Sr$_4$BiNTe (#107) by r2SCAN+rVV10 -> number of 6s electrons per bismuth atom in filled states 1.8, normalized first moment of the occupied Bi 6s projected density of states about the VBM -9.77 eV, number of 6p electrons per bismuth atom in filled states 4.9, normalized first moment of the occupied Bi 6p projected density of states about the VBM -1.19 eV, number of 2p electrons per nitrogen atom in filled states 4.9, normalized first moment of the occupied N 2p projected density of states about the VBM -1.04 eV